At the r²SCAN+rVV10 level, polar orthorhombic (Pca21) Hf0.5Zr0.5O2 with Si on 6.25% of the cation sites (clamped to the polar phase's (001) plane at +2% biaxial strain, in its own lowest orientation, one quasi-random Hf15Zr15Si2O64 cell) shows an effective coordination number of Si of 4.8, a mean bond length of Si of 1.734 Å, an effective coordination number of Hf of 6.1, a mean bond length of Hf of 2.111 Å, an effective coordination number of Zr of 6.3 and a mean bond length of Zr of 2.134 Å.

At the r²SCAN+rVV10 level, RuCp2 adsorbed on α-quartz SiO2(0001) with 9.7 geminal silanols per nm² (coverage 0.70 per nm², intact) shows a net Bader charge on the adsorbate of 0.06 e and a vacuum level shift on adsorption of -0.50 eV.

At the HSE06 on r²SCAN+rVV10 geometries level, a freestanding (100)-oriented cubic fluorite CeO2 (Fm-3m) film 2 cation layers thick (bare) (remark: not checked against measurements; it may have no barrier to the lower form; only metastable) shows a surface energy (mean of both faces) of 1.69 J/m², an energy relative to the bulk cubic (fluorite, Fm-3m) phase of 1557.0 meV per cation and a magnitude of the difference between its faces' vacuum levels of 0.05 eV.

According to PBEsol on rescaled r²SCAN geometries, a free-standing (0001) slab, 1.07 nm thick, of Ru [No. 194] (5 atomic layers, with 7.9 O atoms/nm² adsorbed in an ordered layer on the top face) has a density of states at the Fermi level (per atom of the conductor) of 0.931 states/(eV atom).

According to HSE06 on r²SCAN geometries, an In atom (neighbours O at 2.05, 2.11, 2.14, 2.16 and 2.48 Å; nearest metal Ga at 3.05 Å; 6.65 Å from the defect) at an O vacancy holding one H (charge 0; as H on metal; the missing O was bonded to 1 In, 1 Ga and 1 Zn; nearest metals Zn at 1.9 Å, In at 2.3 Å, Ga at 3.2 Å, In at 3.7 Å and In at 3.8 Å) in amorphous InGaZnO4 of low density (5.24 g/cm³) (remark: not checked against measurements; a learned potential made the glass; it may ionize in a larger cell; this method's Ga and In couplings were 30 to 70% too small in two measured radicals; the isotropic part lacks core polarization; this form is never the stable one in HSE06) has an isotropic ¹¹⁵In hyperfine coupling of 680 MHz, a principal ¹¹⁵In hyperfine value (smallest in size) of 676 MHz, a principal ¹¹⁵In hyperfine value (middle in size) of 677 MHz and a principal ¹¹⁵In hyperfine value (largest in size) of 687 MHz.

At the rev-vdW-DF2 level, atomic B on the ferromagnetic Co(0001) surface (2.1 B atoms/nm², most stable site) shows a vibrational frequency of B in the fixed host (lowest of three modes) of 385 cm⁻¹, a vibrational frequency of B in the fixed host (middle of three modes) of 385 cm⁻¹ and a vibrational frequency of B in the fixed host (highest of three modes) of 564 cm⁻¹.

According to ωB97M-V//r²SCAN+rVV10, the reaction C4H9S* → C4H8 + S* + H* at a full inhibitor layer of butanethiol (bound by BuSH + OH* → C4H9S* + H2O; 3.0 per nm²) on hydroxylated (-111) surface of monoclinic ZrO2, with 4.5 bridging OH groups per nm² (1.33 nm² cell) (remark: r2SCAN+rVV10 missed its lab check on layers' densities and losses) has an activation barrier of 2.53 eV, a reaction energy (to the adsorbed products) of 1.65 eV, a reaction energy (to the separated products) of 2.36 eV and a desorption energy of the gaseous product of 0.71 eV.

At the HSE06 on r²SCAN geometries level, an O atom (bonded to 1 In and 3 Zn; 3.39 Å from the defect) at an O vacancy (charge 0; the missing O was bonded to 3 In; nearest metals In at 1.8 Å, In at 1.9 Å, In at 2.7 Å, Zn at 3.0 Å and Zn at 3.3 Å) in In-Zn-O in the amorphous phase (In:Zn at. ratio 1:1) (remark: such values missed their lab check; a learned potential made the glass) shows a quadrupole coupling C_Q of ¹⁷O of -2.26 MHz.

At the r²SCAN molecular dynamics level, one impact of a neutral 48 eV Ar atom on (0001) face of graphite (incident along the normal, aimed at a point 0.1 Å from the highest C atom, on a line that passes 0.10 Å from C at the top and 1.36 Å from C at the top, slab at 0 K) (remark: not checked against measurements; one trajectory, not a mean) shows a kinetic energy of the reflected Ar of 5.71 eV, a share of its energy that the reflected Ar keeps of 11.9 %, an exit angle of the reflected Ar (from the normal) of 3 degrees and a scattering angle of the reflected Ar (from its incident direction) of 177 degrees.

At the HSE06 level, interstitial Fe in B4C [Cm] (remark: a lower state may be missing; this method missed its lab check on levels) shows an emission width at 300 K (hole capture at charge 0) of 0.42 eV.

At the HSE06 ΔSCF on r²SCAN+rVV10 geometries level, an O atom (bonded to C, and to Hf of the surface; O-C 1.17 Å, O-surface Hf 2.49 Å; one of 2 alike) of intact adsorbed W(CO)6 on hydroxylated monoclinic HfO2(-111), with 2.3 terminal OH and 2.3 bridging OH per nm² (coverage 0.76 per nm²) (remark: its lab check passed, but had no case like this; a bond of the surface opens) shows a core-level O 1s binding energy (from the vacuum level of the adsorbate-free surface, calibrated to one measured line) of 538.11 eV and a core-level O 1s binding-energy shift (relative to the substrate's own line) of 2.91 eV.

At the HSE06 level, a Si dangling bond (backed by three N) with P in place of the Si near the interface of Si3N4 on the polar faces of GaN (1.0 Å into the amorphous Si3N4 from interface 2, the N face, (000-1), of GaN against Si3N4) (remark: one site in one model; shallow levels aren't counted; a nearby site is lower; a lower state of another sort isn't counted) shows a stable charge with the Fermi level at the VBM of GaN of 2 e and a stable charge with the Fermi level at the CBM of GaN of -1 e.

According to PBEsol (partly with r²SCAN force constants) + T-matrix and Boltzmann transport, Ge on In's site in wurtzite InN [P63mc] (charge +1, no free-carrier scattering, 1e20 defects/cm³, averaged over directions) (remark: the same calculation in r2SCAN missed its lab check on dopants that give free carriers; the defect's scattering is probably a little low; the host's gap nearly or wholly closes in this functional) has a lattice thermal conductivity at 300 K (with only the defect's force-constant change) of 76.8 W/(m K).

According to rev-vdW-DF2, In-doped Cu(110) (one substitutional dopant, site 3.7 Å below the surface) has a height of In above the clean surface's top atoms of -3.65 Å, a displacement of In from the lattice site of 0.09 Å, a distance from In to the nearest Cu of 2.61 Å, a Bader charge of In of 0.37 e and a largest displacement of a host atom of 0.20 Å.

According to r²SCAN on HSE06 geometries, a B substitutional paired with an interstitial Mn atom in Si (charge +1, spin 5/2, about C3v symmetry, nucleus: B with 4 Si at 2.09 to 2.18 Å and 1 Mn at 2.21 Å, part of the defect, 2.21 Å from the atom with the most spin) has a quadrupole coupling eQVzz/h of ¹¹B of -0.71 MHz and a net spin on the atom (in its Voronoi cell) of 0.074 electrons.

According to r²SCAN+rVV10, a free-standing (101) film of 3 cation layers cut from tetragonal (P42/nmc) Hf0.5Zr0.5O2 (indexed on a 3.6 × 3.6 × 5.2 Å cell, Hf and Zr in alternate planes, with 4 H2O taken up on each face per 45 Å² cell) (remark: not checked against measurements; it may have no barrier to the lower form; sensitive to the arrangement of H; only metastable) has an effective coordination number in cation layer 1 (counted from the face with the higher vacuum level) of 6.0, an effective coordination number in cation layer 2 (counted from the face with the higher vacuum level) of 6.4 and an effective coordination number in cation layer 3 (counted from the face with the higher vacuum level) of 6.0.